First-principles data

According to rev-vdW-DF2, adsorbed cyclopentadiene (C5H6) on Mo(111) (remark: this method missed its lab check on binding energies) has a harmonic free energy of adsorption at 10 Pa (200 °C) of -1.00 eV, a harmonic free energy of adsorption at 10 Pa (300 °C) of -0.72 eV and a harmonic free energy of adsorption at 10 Pa (400 °C) of -0.44 eV.

According to optB88-vdW//rev-vdW-DF2, CHCCHCCCHCHO adsorbed on the Ru(10-11) surface (remark: the same calculation in rev-vdW-DF2 missed its lab check on binding energies) has a harmonic free energy of adsorption at 10 Pa (200 °C) of -5.53 eV, a harmonic free energy of adsorption at 10 Pa (300 °C) of -5.17 eV and a harmonic free energy of adsorption at 10 Pa (400 °C) of -4.82 eV.